Simulation summary

Formula; Symmetry; Case; Theory; Remark; Result
Mg2LaPd; Cmcm; Al substituting for Mg, 1 in 12; PBEsol+SOC; -; density of states within about 0.4 eV of the Fermi level 0.564 states/eV per atom
CrCdO6I; P312; neutral O vacancy, 27-atom cell; r²SCAN; not the ground state; "mean outward shift of the defect site's first shell of neighbours 0.005 Å; largest shift of a host atom 0.222 Å"
Rb4Hg2O(010) surface; C2/m, #12; 4.2 Å thick film; GGA-PBEsol; -; density of states within about 0.2 eV of the Fermi level 0.614 states/eV per atom
Ca3Cu2Zn2Sb4; P-3m1, #164; neutral copper vacancy (VCu), 44-atom simulation cell, with respect to the elemental phases; DFT-LDA; doubtful: it includes the strain energy of another functional's geometry; defect formation energy 0.23 eV
HfRh2Al5; I4/mmm; -; PET-MAD-S 1.6 (machine-learned potential); -; bulk modulus 128 GPa
Hf2Zr2VSe10; C2/m, #12; sheet, layer number N = 1; SOGGA; -; "density of states within about 0.2 eV of the Fermi level 0.386 states/eV per atom; spin polarisation near the Fermi level 85.88 %; largest spin moment on one atom 1.199 μB"
La2Pt3Ga4Al; P-4m2, #115; substitutional barium impurity at the lanthanum site (BaLa), 1 out of 8; GGA-PBEsol; -; substitution energy 1.14 eV
MoP2; Cmc21, #36; substitutional platinum impurity at the molybdenum site (PtMo), 1 out of 12; GGA-PBEsol; -; substitution energy 2.22 eV
Ba6S5Te; C2/m, #12; -; HSE06+SOC; -; "calculated widest gap near the Fermi level 2.715 eV; calculated gap between filled and empty levels 2.715 eV"
Ge6S3SeTe2; Pm, #6; neutral selenium vacancy (VSe), calculated in a cell of 48 atoms; HSE; -; "calculated widest gap near the Fermi level 0.327 eV; calculated gap between filled and empty levels 0.327 eV"
Pt5GaP; P4/mmm; Ag substituting for Ga, 1 in 4; r²SCAN; -; "lattice constant a 3.901 Å; lattice constant c 6.983 Å; mean distance from the doped site to its 12 nearest neighbours 2.841 Å; change in volume per atom 0.771 %"
AgCuAsO4; I-4, #82; neutral lithium interstitial (Li_i), 28-atom simulation cell, with respect to the elemental phases; r²SCAN+D4; doubtful: it includes the strain energy of another functional's geometry; defect formation energy -2.96 eV